With GGA-PBEsol, we obtain for Y4P2Se3 [P-6m2] a modulus of rigidity (Hill average) of 19.01 GPa, a Young's modulus (Voigt–Reuss–Hill average) of 51.77 GPa, a C11 of 103.7 GPa, a C12 of 66.48 GPa, a C13 of 24.85 GPa and a C33 of 122.7 GPa.

With Stillinger-Weber (force field), we obtain for ordered CdSe₀.₅S₀.₅ [P4̄m2] a modulus of rigidity (Hill average) of 35.94 GPa, a Young's modulus (Voigt–Reuss–Hill average) of 89.15 GPa, a ΔE_mix vs. F4̄3m CdSe and F4̄3m CdS of 5.056 meV atom⁻¹, a Poisson's ratio (Voigt–Reuss–Hill average) of 0.240, a longitudinal sound speed in the polycrystalline material of 4.447 km s⁻¹ and an aggregate shear-wave velocity V_S of 2.600 km s⁻¹.

With GGA-PBEsol, we obtain for CsRbK2Nb4O12 [I4/mmm] a modulus of rigidity (Hill average) of 118.8 GPa, a Young's modulus (Voigt–Reuss–Hill average) of 294.0 GPa, a highest Gamma-point phonon wavenumber of the calculated cell of 799.9 cm^-1, a Poisson's ratio (Voigt–Reuss–Hill average) of 0.238, a longitudinal sound speed in the polycrystalline material of 7.939 km s⁻¹ and an aggregate shear-wave velocity V_S of 4.657 km s⁻¹.

Calculations on ZrV₂W₃Si₃ [Amm2] with PET-OMat-S (machine-learned potential) yield a modulus of rigidity (Hill average) of 96.41 GPa, a Young's modulus (Voigt–Reuss–Hill average) of 249.8 GPa, a highest Gamma-point phonon wavenumber of the calculated cell of 469.4 cm^-1, a ΔE_mix vs. P6̄2m ZrWSi and P6̄2m VWSi of 42.77 meV atom⁻¹, a Poisson's ratio (Voigt–Reuss–Hill average) of 0.295 and a longitudinal sound speed in the polycrystalline material of 5.736 km s⁻¹.

With Stillinger-Weber (force field), we obtain for Zn2Hg2S3Se [Pmm2] a modulus of rigidity (Hill average) of 22.95 GPa, a Young's modulus (Voigt–Reuss–Hill average) of 62.08 GPa, a highest Gamma-point phonon wavenumber of the calculated cell of 430.3 cm^-1, a Poisson's ratio (Voigt–Reuss–Hill average) of 0.352, a longitudinal sound speed in the polycrystalline material of 3.984 km s⁻¹ and an aggregate shear-wave velocity V_S of 1.901 km s⁻¹.

Calculations on ordered In₀.₅Ga₀.₅S [R3m] with PET-OMAD-S+D3(BJ) (machine-learned potential) yield a modulus of rigidity (Hill average) of 22.00 GPa, a Young's modulus (Voigt–Reuss–Hill average) of 55.63 GPa, a C11 of 93.47 GPa, a C12 of 33.16 GPa, a C13 of 17.75 GPa and a C33 of 51.22 GPa.

With GGA-PBEsol, we obtain for CsK3Cl2I2 [I4/mmm] a modulus of rigidity (Hill average) of 6.61 GPa, a Young's modulus (Voigt–Reuss–Hill average) of 17.03 GPa, a highest Gamma-point phonon wavenumber of the calculated cell of 149.2 cm^-1, a Poisson's ratio (Voigt–Reuss–Hill average) of 0.288, a longitudinal sound speed in the polycrystalline material of 2.745 km s⁻¹ and an aggregate shear-wave velocity V_S of 1.499 km s⁻¹.

Calculations on NiCo2Ge2 [P3m1] with PET-OMat-S (machine-learned potential) yield a modulus of rigidity (Hill average) of 60.01 GPa, a Young's modulus (Voigt–Reuss–Hill average) of 160.7 GPa, a C11 of 260.1 GPa, a C12 of 155.1 GPa, a C13 of 88.54 GPa and a C33 of 313.8 GPa.